First-principles data

SrLuCuSeS2 [Cmcm]; hybrid DFT (HSE06); calculated band gap: 2.13 eV
monoclinic Na2O3Te [P2_1/c]; DFT (r2SCAN); mean Bader charge (Na): 0.88 e; mean Bader charge (Te): 2.24 e; mean Bader charge (O): -1.33 e
trigonal Cu2IrMg3 [P-3m1]; DFT (r2SCAN); reflectance (450 nm): 64 %; reflectance (550 nm): 67 %; reflectance (633 nm): 71 %; reflectance (650 nm): 72 %
triclinic Ba3Co3Cu5O24Sr5 [P1]; r²SCAN+U; net moment: 0.00 μB/atom